{"compound": "c-Si", "system": "substitutional Ta atom", "method": "DD-RSH-CAM", "highest stable charge state [e]": 1, "q_min (lowest stable charge state) [e]": -1}
{"compound": "Ni₅Al₃", "space_group": "Cmmm", "system": "off-center N on the Ni site, the 4h Ni site, with the a axis shorter than b", "method": "RPBE + defect scattering theory", "remark": "not checked against measurements", "orientationally averaged specific residual resistivity (dilute limit) [μΩ cm per at.%]": 35.9}
{"compound": "bare Ru(0001) facet", "system": "reaction N2H4 → NH2* + NH2* (dissociative adsorption), 1.01 nm² cell", "method": "transition-state theory on rev-vdW-DF2//r²SCAN+rVV10", "remark": "r2SCAN+rVV10 missed its lab check on barriers", "log10(k/s⁻¹) from the adsorbed state at 100 °C": 9.8, "log10(k/s⁻¹) from the adsorbed state at 200 °C": 10.5, "log10(k/s⁻¹) from the adsorbed state at 300 °C": 10.9, "log10(k/s⁻¹) from the adsorbed state at 400 °C": 11.2}
{"compound": "Cu (111), bare", "system": "H2 adsorbed, 0.88 nm² cell", "method": "r²SCAN+rVV10", "adsorption energy for molecular (undissociated) adsorption, negative if favourable [eV]": -0.04}
{"compound": "wurtzite GaN with Zn on 2.08% of the cation sites and O on 2.08% of the anion sites", "system": "stress-free, one quasi-random Ga47ZnN47O cell, single domain", "method": "r²SCAN+rVV10", "remark": "not checked against measurements", "piezoelectric stress coefficient e33 [C m⁻²]": 0.80, "piezoelectric stress coefficient e31 [C m⁻²]": -0.44, "piezoelectric stress coefficient e15 [C m⁻²]": -0.31, "piezoelectric modulus e31,f of a laterally clamped film [C m⁻²]": -0.64}
{"compound": "TiAl", "space_group": "P4/mmm", "system": "1/2[11̄0](111) slip, under 3% compressive strain along the plane's normal, counting the work against that constant stress", "method": "DFT-r2SCAN", "Burgers vector magnitude of the slip [angstrom]": 2.812}
{"compound": "(110) surface of molybdenum with a 2×1 superstructure of oxygen in threefold hollows at half-monolayer coverage", "system": "N atom (bonded to 2 H and C, and to Mo of the surface) of intact adsorbed aniline, coverage 0.89 per nm²", "method": "r²SCAN+rVV10", "N–H bond length [angstrom]": 1.02, "N–C bond length [angstrom]": 1.44, "d(N–Mo_surf) [angstrom]": 2.40, "vertical distance above the highest heavy atom of the adsorbate-free surface [angstrom]": 1.3}
{"compound": "TaN", "space_group": "P6̄2m", "system": "interstitial F diffusion, on the way F takes a site of N and pushes that atom out, in the fastest direction, along [001], under 1 bar each of HF and H2, as if the solution stayed dilute and no compound formed", "method": "r²SCAN + harmonic transition-state theory", "remark": "not checked against measurements; a lower path may have been missed", "log10 P (permeability in atoms/m/s, T = 100 °C)": -65.5, "log10 P (permeability in atoms/m/s, T = 400 °C)": -28.4, "log10 P (permeability in atoms/m/s, T = 800 °C)": -11.2}
{"compound": "Ti(OMe)4 adsorbed on α-quartz SiO2(0001) with 9.7 geminal silanols per nm²", "system": "coverage 0.70 per nm², intact", "method": "ωB97M-V//r²SCAN+rVV10", "remark": "the same calculation in r2SCAN+rVV10 missed its lab check; counts from the monomer, though the vapour can be largely dimers", "E_slab+ads − E_slab − E_ads,free [eV]": -0.99}
{"compound": "amorphous In-Ga-Zn oxide (In:Ga:Zn = 2:1:1)", "system": "O atom (bonded to 3 In and 1 Zn; 3.02 Å from the defect) at an O vacancy (charge +2; the missing O was bonded to 2 In and 2 Ga; nearest metals In at 2.2 Å, In at 2.5 Å, Ga at 2.5 Å, Ga at 2.6 Å and In at 3.0 Å)", "method": "DFT-r2SCAN", "remark": "such values missed their lab check; a learned potential made the glass; includes a lasting rearrangement of the glass", "nuclear quadrupole coupling constant C_Q of ¹⁷O [MHz]": -2.47, "η (EFG)": 0.18}
{"compound": "low-density non-crystalline InGaZnO₄ (mass density 5.53 g/cm³)", "system": "H atom (neighbours In at 1.72 Å (which has 4 O); nearest O at 2.59 and 2.73 Å) at an O vacancy holding two H (charge 0; as two H on metals; the missing O was bonded to 2 In and 1 Zn; nearest metals In at 2.0 Å, Zn at 2.1 Å, In at 2.1 Å, Zn at 3.6 Å and Zn at 3.6 Å)", "method": "LAK on r²SCAN geometries", "remark": "such values missed their lab check, which had only other elements; a learned potential made the glass", "electric quadrupole coupling constant C_Q of the ²H nucleus [MHz]": 0.065, "η (EFG)": 0.03}
{"compound": "one Mn atom on free-standing monolayer h-BN with a four-atom hole (one N and its three neighbours) whose 6 rim atoms each carry one H", "method": "rev-vdW-DF2 on r²SCAN+rVV10 geometries", "remark": "the same calculation in r2SCAN+rVV10 missed its lab check", "maximum binding energy over all sites, relative to the free atom (positive = bound) [eV]": 0.22, "energy of the transition state for crossing the sheet, with the free atom as zero [eV]": 0.84, "lowest-energy-site energy with respect to an adatom on the pristine monolayer [eV]": -0.06, "energy difference between the penetration transition state and an adatom on the pristine sheet, positive if the transition state is higher [eV]": 1.00}
{"compound": "isolated neutral K–Ga diatomic system", "system": "lowest electronic state found, spin-unrestricted", "method": "scalar-relativistic CCSD(T)", "remark": "unlike r2SCAN's", "2M_S at R = 0.3 Å": 0.00}
{"compound": "monoclinic HfO2", "space_group": "P21/c", "system": "Sn on Hf's site next to a vacancy of O, charge +1, spin 1/2, on the O site with 3 Hf at a mean 2.08 Å, about C1 symmetry, nucleus: Hf with 6 O at 2.01 to 2.21 Å, 3.38 Å from the atom with the most spin", "method": "r²SCAN on HSE06 geometries", "remark": "this charge is never the stable one; the isotropic part lacks core polarization", "¹⁷⁷Hf Fermi contact hyperfine interaction [MHz]": 10.6, "¹⁷⁷Hf dipolar HFC A_dip (A∥ = A_iso + 2A_dip) [MHz]": 1.39}
{"compound": "In-Ga-O in the amorphous phase (In:Ga at. ratio 1:1)", "system": "O atom (bonded to 2 In and 1 Ga; 3.15 Å from the defect) at an O vacancy (charge +2; the missing O was bonded to 2 In and 1 Ga; nearest metals In at 2.1 Å, In at 2.4 Å, Ga at 2.6 Å, Ga at 3.6 Å and In at 3.7 Å)", "method": "DFT-r2SCAN", "remark": "such values missed their lab check; a learned potential made the glass; includes a lasting rearrangement of the glass", "nuclear quadrupole coupling constant C_Q of ¹⁷O [MHz]": 5.37, "η (EFG)": 0.39}
{"compound": "dissociation of adsorbed H₂O into adsorbed OH and H on O-covered, Si-terminated tetragonal MoSi₂(112) (12.1 O nm⁻²)", "system": "1.24 nm² cell", "method": "harmonic transition-state theory on RPBE//rev-vdW-DF2", "remark": "the layer has a lower arrangement that the search missed; the surface itself rearranges; may include a further rebuilding of the surface; any barrier to entering the layer is left out", "log10 γ (reaction probability per gas-phase collision with the surface, no blocking by the layer, 300 °C)": -3.5}
{"compound": "Si₀.₅Ge₀.₅(001) 2×1 surface with spectator H adatoms away from the reaction site, its in-plane lattice fixed to that of Si (−2.0% strain)", "system": "reaction Cl* + H* → HCl(g) (recombinative desorption) at the two atoms of one dimer (Si-Cl and Si-H), 2.36 nm² cell", "method": "r²SCAN+rVV10", "remark": "this method missed its lab check on barriers; no saddle was found; one random arrangement of the alloy", "activation barrier [eV]": 3.02}
{"compound": "TiSi₂(110) surface", "space_group": "Fddd", "system": "outer planes as cut: Si2/Si2/Ti2/Si2 at depths of 0.0/0.7/1.4/2.1 Å, axes: 4.8 × 8.3 × 8.5 Å", "method": "optB88-vdW//rev-vdW-DF2", "remark": "not checked against measurements; in this method the crystal is unstable against its neighbouring phases", "γ_surf (at mid-range chemical potentials) [J m⁻²]": 1.78}
{"compound": "cyclo[CH₂CH₂CH₂CH₂CH₂] on Ni-terminated δ-Ni₂Si(100) (axes b < a < c)", "method": "detailed balance with unit sticking on optB88-vdW//rev-vdW-DF2", "remark": "the same calculation in rev-vdW-DF2 missed its lab check on binding energies", "lg(k_des/s⁻¹) at T = 200 °C": 8.1, "lg(k_des/s⁻¹) at T = 300 °C": 9.5, "lg(k_des/s⁻¹) at T = 400 °C": 10.4}
{"compound": "gas-phase F⁺ formation via e⁻ + RuF → Ru + F⁺ + 2e⁻", "method": "PBE0-D3(BJ)//ωB97X-D3(BJ)", "remark": "not checked against measurements; includes a large, rough spin-orbit shift; an atom's spin-orbit lowering may be too small", "thermochemical threshold at 0 K [eV]": 21.63}
{"compound": "missing germanium atom near the interface of pseudomorphic Si₀.₅Ge₀.₅ on Si(001)", "system": "2.1 Å into the Si0.5Ge0.5 from interface 1, at a site bonded to 2 Ge + 2 Si, Fermi level at the VBM of Si0.5Ge0.5, against Ge", "method": "HISS", "remark": "one site in one model; not checked against measurements", "E_form(q = 0) [eV]": 3.91, "E_form(q = -1) [eV]": 4.37, "E_form(q = -2) [eV]": 5.09}
{"compound": "bare α-Al2O3(0001)", "system": "F atom (bonded to Al of the surface; one of 3 alike) of reacted NF3 (split into NO (with O from the slab, with no bond to the surface) and 3 × F (on Al)), coverage 0.73 per nm²", "method": "r²SCAN on r²SCAN+rVV10 geometries", "remark": "other products may be lower", "ground-state Bader charge of F [e]": -0.81, "Bader charge of F with the core hole (hole charge included) [e]": 0.00, "adsorbate Bader electron gain in the core-hole state (overstates charge transfer)": 0.24, "difference between the highest and lowest initial-state F 1s shifts of like atoms [eV]": 0.36}
{"compound": "gas-phase reaction NbF5 → NbF4 + F", "method": "r²SCAN+rVV10//PBE0-D3(BJ)", "remark": "not checked against measurements", "ΔHr(T = 298 K) [kJ mol⁻¹]": 541.0}
{"compound": "gaseous BCl2NH2", "method": "ωB97X-D3(BJ)", "electric dipole moment [D]": 2.80}
{"compound": "gaseous Al(CH3CH(CH2)CH3)2Cl", "system": "10 Pa in 100 Pa of N2", "method": "unimolecular rate theory on ωB97M-V//PBE0-D3(BJ)", "remark": "this method missed its lab check on main-group rates", "log10 of the total unimolecular decomposition rate constant in s⁻¹ at 100 °C, one-step channels": -3.5, "log10 of the total unimolecular decomposition rate constant in s⁻¹ at 200 °C, one-step channels": 0.0, "log10 of the total unimolecular decomposition rate constant in s⁻¹ at 300 °C, one-step channels": 2.3, "log10 of the total unimolecular decomposition rate constant in s⁻¹ at 400 °C, one-step channels": 3.9, "temperature needed for one-step unimolecular decomposition at a total rate of 0.01 s⁻¹ [°C]": 135}
{"compound": "gaseous SeH(tBu)", "system": "name: (tert-butyl)hydridoselenium", "method": "PBE0-D3(BJ)//ωB97X-D3(BJ)", "ionization energy without geometry relaxation [eV]": 8.50}
{"compound": "gas-phase reaction AlMe2(OiPr) + H2O → AlMe2(OH) + iPrOH", "method": "PBE0-D3(BJ)", "remark": "not checked against measurements", "298 K reaction enthalpy [kJ mol⁻¹]": 1.2, "reaction entropy ΔSr (298 K, 1 bar) [J/(mol K)]": 27}
{"compound": "reaction [Co(H₂O)₆]²⁺ + C₄H₂O₄²⁻ ⇌ [Co(C₄H₂O₄)(H₂O)₅] + H₂O in aqueous solution", "system": "ligand, in any protonation state: maleate", "method": "ωB97M-V/SMD//B3LYP-D4 with no outer waters", "remark": "this method missed its lab check; the method's mean absolute error on like measurements is 8.1 log units", "log₁₀ K_bind (25 °C)": 10.9, "standard Gibbs free energy of reaction at 25 °C [kJ mol⁻¹]": -62.3}
{"compound": "O-covered Ir(111) (0.25 ML, fcc sites, 2×2)", "system": "C atom (bonded to 3 H and N; C-N 1.45 Å; one of 4 alike) of intact adsorbed HfCp(NMe2)3, coverage 0.98 per nm²", "method": "r²SCAN on r²SCAN+rVV10 geometries", "ground-state Bader charge of C [e]": 0.40, "difference between the highest and lowest initial-state C 1s shifts of like atoms [eV]": 0.29}
{"compound": "the gas-phase dissociative ionization e⁻ + ZrCl3(NHMe) → ZrCl3 + NHMe⁺ (rearranged) + 2 e⁻", "method": "CCSD(T)//ωB97X-D3(BJ)", "remark": "not checked against measurements", "thermochemical threshold at 0 K [eV]": 10.07}
{"compound": "gas-phase oxidative addition Ru(C2H5)Cp(CO) + H2O → RuH(C2H5)Cp(OH)(CO)", "method": "PBE0-D3(BJ)//ωB97X-D3(BJ)", "remark": "the same calculation in ωB97M-V missed its lab check on transition metals' reaction enthalpies; a species has a lower, rearranged form", "ΔHr(T = 298 K) [kJ mol⁻¹]": 72.8}
{"compound": "charge-compensated Zn-doped tetragonal ZrO₂ (P42/nmc) with Zn on 3.12% of cation sites and vacancies on 1.56% of O sites", "system": "stress-free, one quasi-random Zr31ZnO63 cell", "method": "r²SCAN+rVV10", "effective coordination of Zn atoms": 3.7, "average first-shell bond length of Zn [angstrom]": 1.976, "effective coordination of Zr atoms": 6.7, "average first-shell bond length of Zr [angstrom]": 2.153, "effective coordination of O atoms": 3.3, "average first-shell bond length of O [angstrom]": 2.149}